First-principles data

the gas-phase dissociative electron attachment e⁻ + 2-C5F8 → CF3CCCF2CF2⁻ (rearranged) + F (parent molecule: octafluoro-2-pentyne) was studied in B2GP-PLYP-D3(BJ)//ωB97X-D3(BJ) (remark: not checked against measurements), where its thermochemical reaction threshold ΔE(0 K) equals 2.53 eV. Within transition-state theory on CCSD(T)//PBE0-D3(BJ), the gas-phase reaction IrF5 + H2 → IrHF4 + HF (remark: not checked against measurements; oxidative addition wasn't searched) is found to have a log10 of the pseudo-first-order rate coefficient (s⁻¹) at 200 °C under 100 Pa of the co-reactant of 2.7, a log10 of the pseudo-first-order rate coefficient (s⁻¹) at 300 °C under 100 Pa of the co-reactant of 2.8 and a log10 of the pseudo-first-order rate coefficient (s⁻¹) at 400 °C under 100 Pa of the co-reactant of 2.9. Within r2SCAN + a Boltzmann size-effect model, A15 Mo$_3$Al ((001) single crystal, transport along [100], fully diffuse surface scattering (p = 0)) (remark: not checked against measurements; its bulk resistivity comes from a calculation that missed its lab check) is found to have a resistivity of a 5 nm wide square wire at 295 K of 60.9 μΩ cm, a resistivity of a 10 nm wide square wire at 295 K of 40.1 μΩ cm and a resistivity of a 20 nm wide square wire at 295 K of 30.0 μΩ cm. surface decomposition of CH$_2$CHCHC* to CHCHCHC* + H* on the Si termination of Mo$_3$Si(110) was studied in r2SCAN+rVV10//rev-vdW-DF2 (remark: the same calculation in rev-vdW-DF2 missed its lab check), where its E$_a$ from the adsorbed reactant equals 0.83 eV. perovskite SrTiO3 with 1 Ba for Sr in 8 formula units (stress-free, space group R3m, pseudocubic axes a ≤ b ≤ c) was studied in r2SCAN+rVV10 (remark: not checked against measurements; functionals disagree on how polar it is; omits the quantum motion that keeps real SrTiO3 non-polar; includes local shifts around the defects), where its site-averaged Ti polar displacement δ$_a$ equals 0.045 Å, its avg. Ti polar shift ∥ b equals 0.045 Å and its c component of the average Ti polar displacement equals 0.045 Å. the gas-phase reaction BF3(OMe2) → BF3 + Me2O was studied in a collision-limit estimate on CCSD(T)//PBE0-D3(BJ) (remark: not checked against measurements), where its upper-bound log10 k(p→∞) at 200 °C, with k in s⁻¹ equals 11.3 and its upper-bound log10 k(p→∞) at 300 °C, with k in s⁻¹ equals 12.4. the reaction Rh(acac)* → Rh(CH3C(O)CHC(CH2)O)* + H* on Rh(111) (acac: acetylacetonate) was studied in harmonic transition-state theory on RPBE//rev-vdW-DF2, where its log10 k$_f$(200 °C) in s⁻¹ equals 7.1, its log10 k$_f$(300 °C) in s⁻¹ equals 8.0, its log10 k$_f$(400 °C) in s⁻¹ equals 8.7 and its log10(k$_{rev}$/s⁻¹) at 300 °C, per site at unit coverages equals 6.6. $\mathrm{Cu_{i}}$ in 4H-carborundum (4H phase, 1 × 10^20 cm^-3 of defects with charge +1, ignoring phonon scattering by free carriers) was studied in r2SCAN + T-matrix and Boltzmann transport (remark: this method missed its lab check on dopants that give free carriers; the defect's scattering is probably a little low), where its average phonon-defect scattering rate at 2 THz equals 0.63 ns⁻¹, its average phonon-defect scattering rate at 3 THz equals 6.0 ns⁻¹, its average phonon-defect scattering rate at 4 THz equals 78 ns⁻¹, its average phonon-defect scattering rate at 6 THz equals 120 ns⁻¹, its average phonon-defect scattering rate at 8 THz equals 56 ns⁻¹ and its average phonon-defect scattering rate at 12 THz equals 76 ns⁻¹.